Simulation summary

r2SCAN+rVV10 predicts that Na2CuAuBr6 [P1, No. 1] has a largest local moment of 0.42 μ_B and a magnetisation μ0M of 0.00 T. r2SCANh predicts that HfTiCoH4 [R3m, No. 160] has a largest local moment of 1.35 μ_B and a magnetisation μ0M of 0.54 T. r2SCAN meta-GGA predicts that Sc2FeAlSi [C2/m, No. 12] has a largest local moment of 2.33 μ_B, a magnetisation μ0M of 0.00 T, a Fermi-level spin polarization magnitude of 0.0 % and a magnetic energy difference ΔE = E_other − EFM (lowest-energy other order) of -33 meV per magnetic atom. r2SCAN meta-GGA predicts that ThMnNi4 [P-62m] has a largest local moment of 3.62 μ_B, a magnetisation μ0M of 0.64 T, a Fermi-level spin polarization magnitude of 49 % and a magnetic energy difference ΔE = E_other − EFM (lowest-energy other order) of 14 meV per magnetic atom. r2SCAN+rVV10 predicts that CuCoO3 [R-3, No. 148] has a largest local moment of 0.83 μ_B, a magnetisation μ0M of 0.00 T and a magnetic energy difference ΔE = E_other − EFM (lowest-energy other order) of -31.4 meV per magnetic atom. r2SCAN+rVV10 predicts that K2CrBr4 [P4/mmm, No. 123] has a largest local moment of 3.47 μ_B, a magnetisation μ0M of 0.00 T and a magnetic energy difference ΔE = E_other − EFM (lowest-energy other order) of -25 meV per magnetic atom. r2SCAN+U predicts that TiVO3 [R-3, No. 148] has a largest local moment of 2.05 μ_B, a magnetisation μ0M of 0.00 T and a magnetic energy difference ΔE = E_other − EFM (lowest-energy other order) of -211 meV per magnetic atom. r2SCAN meta-GGA predicts that Fe2RhPd [I4/mmm] has a largest local moment of 3.37 μ_B, a magnetisation μ0M of 1.67 T, a Fermi-level spin polarization magnitude of 72 % and a magnetic energy difference ΔE = E_other − EFM (lowest-energy other order) of 21 meV per magnetic atom. r2SCAN meta-GGA gives PrMnCo4 [Cmmm] (remark: 4f moments left out) a largest local moment of 3.71 μ_B, a magnetisation μ0M of 1.26 T, a Fermi-level spin polarization magnitude of 57 % and a magnetic energy difference ΔE = E_other − EFM (lowest-energy other order) of 85 meV per magnetic atom. r2SCAN meta-GGA gives Hf5CoSi4 [P4/mnc, No. 128] a largest local moment of 1.81 μ_B, a magnetisation μ0M of 0.14 T, a Fermi-level spin polarization magnitude of 5 % and a magnetic energy difference ΔE = E_other − EFM (lowest-energy other order) of 8 meV per magnetic atom. r2SCAN meta-GGA gives Gd4C2NF [R-3m, No. 166] (remark: the magnetic order is undecided) a largest local moment of 6.94 μ_B, a magnetisation μ0M of 2.44 T, a Fermi-level spin polarization magnitude of 100 % and a magnetic energy difference ΔE = E_other − EFM (lowest-energy other order) of 0.0 meV per magnetic atom. r2SCAN meta-GGA gives GdSbTe [P4/nmm] a largest local moment of 7.07 μ_B, a magnetisation μ0M of 0.00 T, a Fermi-level spin polarization magnitude of 0.0 % and a magnetic energy difference ΔE = E_other − EFM (lowest-energy other order) of -6 meV per magnetic atom. r2SCAN+U predicts that Mn2OF2 [C2/c] has a largest local moment of 4.08 μ_B, a magnetisation μ0M of 0.00 T and a magnetic energy difference ΔE = E_other − EFM (lowest-energy other order) of -60 meV per magnetic atom. r2SCAN meta-GGA predicts that NbCrSi [P-62m, No. 189] has a largest local moment of 2.36 μ_B, a magnetisation μ0M of 0.58 T, a Fermi-level spin polarization magnitude of 29 % and a magnetic energy difference ΔE = E_other − EFM (lowest-energy other order) of 46 meV per magnetic atom. r2SCAN meta-GGA gives Cu2Ni3O5 [C2/c, No. 15] a largest local moment of 1.57 μ_B and a magnetisation μ0M of 0.00 T. r2SCAN meta-GGA gives MgMn2Ge2 [I4/mmm, No. 139] a largest local moment of 3.54 μ_B, a magnetisation μ0M of 0.00 T, a Fermi-level spin polarization magnitude of 0.0 % and a magnetic energy difference ΔE = E_other − EFM (lowest-energy other order) of -147 meV per magnetic atom.